First-principles data

| Formula | Theory | Remark | Result |
|---|---|---|---|
| AlN/AlGaN (37.5% Al) heterojunction (substrate: GaN(0001)) | HSE06+SOC | this method failed a lab check: barrier for holes | valence band offset (AlN relative to Al0.375Ga0.625N) -0.255 eV |
| NaSbO3/NaTaO3 heterojunction (substrate: SrTiO3(001)) | a dielectric-dependent hybrid+SOC | - | valence band offset (NaSbO3 relative to NaTaO3) -0.370 eV; calculated energy gap of NaSbO3 3.31 eV; calculated energy gap of NaTaO3 4.45 eV |
| Sr0.5Pb0.5TiO3/NaSbO3 heterojunction (substrate: SrTiO3(001)) | a dielectric-dependent hybrid+SOC | - | valence band offset (Sr0.5Pb0.5TiO3 relative to NaSbO3) 2.00 eV; calculated energy gap of Sr0.5Pb0.5TiO3 2.54 eV; calculated energy gap of NaSbO3 3.31 eV |
| In0.4375Ga0.5625As0.6875P0.3125/InAlP (43.75% In) heterojunction (substrate: GaAs(001)) | HSE06+SOC | - | valence band offset (In0.4375Ga0.5625As0.6875P0.3125 relative to In0.4375Al0.5625P) 0.798 eV; calculated energy gap of In0.4375Ga0.5625As0.6875P0.3125 1.14 eV |